When the band of the antisymmetric deformation of CH3 bonded to O (6 modes per cell) at the reacting site before the step O-H* + O-Hf(OMe)3* → (O)2Hf(OMe)2* + MeOH (earlier: Hf(OMe)4 monomer binds at O-H and loses OMe as MeOH) on amorphous SiO2 with 4.1 OH per nm² (1.5 nm² cell) is calculated with rev-vdW-DF2 (remark: not checked against measurements; one small patch, and a learned potential made the glass), the I$_{IR}$ per cell (E ⊥ surface) is 3.7 km/mol.